First-principles data

Formula & Case & Theory & Remark & cut-off frequency below which phonon modes account for 50% of the lattice heat conduction [THz] & Phonon mean free path (MFP) at which cumulative κ reaches 50% of the total [nm] \\
\hline
4H-carborundum & Bi-for-Si substitution, 4H, hexagonal silicon site, +1 charge state, defect density 1e20 cm⁻³, electron-phonon scattering neglected, relaxation time approximation at 300 K & r²SCAN + T-matrix and Boltzmann transport & this method missed its lab check on dopants that give free carriers; the defect's scattering is probably a little low & 6.5 & 79 \\